Calculated properties

## β-elemental tin, under biaxial strain of -2% in the (110) plane
PET-OMAD-S (machine-learned potential) results
E_strained − E_unstrained: 5.936 meV per atom
half-trace of the in-plane stress tensor (compression negative): -1.835 GPa

## 15R-zinc monosulfide, -3% [1-100] uniaxial strain
PET-OMAD-S (machine-learned potential) results
E_strained − E_unstrained: 5.176 meV per atom
longitudinal stress in uniaxial tension (+) or compression (−): -2.787 GPa

## In5GaP5As (P3m1, no. 156), (11-20) biaxial strain, ε_∥ = +2%, ε_⊥ = 0
DFT (r2SCAN) results
E_strained − E_unstrained: 9.979 meV per atom
half-trace of the in-plane stress tensor (compression negative): 3.025 GPa

## copper(I) tetracyanoborate (P-43m, no. 215), under biaxial strain of -2.4% in the (001) plane
DFT (PBEsol) results
E_strained − E_unstrained: 1.484 meV per atom
half-trace of the in-plane stress tensor (compression negative): -0.624 GPa

## Ga5N3As2 (R3m, no. 160), under biaxial strain of +1% in the (10-10) plane
DFT (r2SCAN) results
E_strained − E_unstrained: 2.267 meV per atom
half-trace of the in-plane stress tensor (compression negative): 2.146 GPa

## In2Ga2As3Sb (P3m1, no. 156), -0.8% [1-100] uniaxial strain
DFT (PBEsol) results
E_strained − E_unstrained: 0.412 meV per atom
longitudinal stress in uniaxial tension (+) or compression (−): -0.599 GPa

## kesterite CZGeS, under biaxial strain of -3% in the (110) plane
MACE-MPA-0+D3(BJ) (machine-learned potential) results
E_strained − E_unstrained: 14.31 meV per atom
half-trace of the in-plane stress tensor (compression negative): -4.115 GPa

## Cu3TaS2Te2 (Cmm2, no. 35), uniaxially strained by +3% along [010], zero transverse strain
DFT (r2SCAN) results
E_strained − E_unstrained: 4.328 meV per atom
longitudinal stress in uniaxial tension (+) or compression (−): 1.924 GPa

## BaSr2CaSe4 (P2/m, no. 10), -3% [100] uniaxial strain
DFT (PBEsol) results
E_strained − E_unstrained: 5.005 meV per atom
longitudinal stress in uniaxial tension (+) or compression (−): -1.746 GPa

## Al2Se5 (C2/m), -2% uniaxial strain along [010]
r2SCAN+D3(BJ) results
E_strained − E_unstrained: 3.005 meV per atom
longitudinal stress in uniaxial tension (+) or compression (−): -1.954 GPa

## Al2BAs3 (I-4m2, no. 119), under biaxial strain of +0.75% in the (001) plane
DFT (PBEsol) results
E_strained − E_unstrained: 0.957 meV per atom
half-trace of the in-plane stress tensor (compression negative): 1.039 GPa

## MgGaTlSe2Te2 (C2, no. 5), under +1.5% shear between [001] and [010]
DFT (PBEsol) results
E_strained − E_unstrained: 0.375 meV per atom
τ_shear: 0.269 GPa

## ZnHfN2 (P3m1), +1.5% uniaxial strain along [0001]
DFT (PBEsol) results
E_strained − E_unstrained: 2.487 meV per atom
longitudinal stress in uniaxial tension (+) or compression (−): 4.981 GPa

## InAlS3 (R3c, no. 161), -4.5% [0001] uniaxial strain
DFT (PBEsol) results
E_strained − E_unstrained: 13.94 meV per atom
longitudinal stress in uniaxial tension (+) or compression (−): -5.046 GPa

## GeSi5C2 (Pmm2, no. 25), +3.6% [100] uniaxial strain
hybrid DFT (HSE06) results
E_strained − E_unstrained: 13.56 meV per atom
longitudinal stress in uniaxial tension (+) or compression (−): 7.972 GPa

## AgInTe2O8 (C2/m, no. 12), under biaxial strain of -1.5% in the (001) plane
r2SCAN+SOC results
E_strained − E_unstrained: 1.530 meV per atom
half-trace of the in-plane stress tensor (compression negative): -1.025 GPa

## GaAlB2P4 (Amm2, no. 38), under biaxial strain of -2% in the (001) plane
DFT (r2SCAN) results
E_strained − E_unstrained: 9.266 meV per atom
half-trace of the in-plane stress tensor (compression negative): -4.862 GPa

## trigonal Se (P3121), -0.75% uniaxial strain along [1-100]
rVV10 results
remark: doubtful: it relaxed to a cell whose proportions differ from the given one's by over 8%
E_strained − E_unstrained: 0.092 meV per atom
longitudinal stress in uniaxial tension (+) or compression (−): -0.150 GPa

## NaCaLaBr6 (P3, no. 143), under biaxial strain of -1.5% in the (11-20) plane
DFT (r2SCAN) results
E_strained − E_unstrained: 2.037 meV per atom
half-trace of the in-plane stress tensor (compression negative): -0.769 GPa

## YBiO2I2 (P4mm, no. 99), under biaxial strain of +1% in the (001) plane
DFT-LDA results
E_strained − E_unstrained: 1.939 meV per atom
half-trace of the in-plane stress tensor (compression negative): 1.400 GPa

## berndtite (stannic sulfide) (P-3m1, no. 164), -3% [1-100] uniaxial strain
r2SCAN+D3(BJ) results
E_strained − E_unstrained: 8.519 meV per atom
longitudinal stress in uniaxial tension (+) or compression (−): -3.941 GPa

## GaAl2P3 (P3m1, no. 156), (0001) biaxial strain, ε_∥ = -3.6%, ε_⊥ = 0
DFT (PBEsol) results
E_strained − E_unstrained: 38.45 meV per atom
half-trace of the in-plane stress tensor (compression negative): -8.946 GPa

## NaAgAl2S4 (I-4, no. 82), under biaxial strain of +1% in the (001) plane
DFT (r2SCAN) results
E_strained − E_unstrained: 0.580 meV per atom
half-trace of the in-plane stress tensor (compression negative): 0.423 GPa

## chalcopyrite zinc tin diphosphide, +1.5% [110] uniaxial strain
DFT (PBEsol) results
E_strained − E_unstrained: 1.645 meV per atom
longitudinal stress in uniaxial tension (+) or compression (−): 1.568 GPa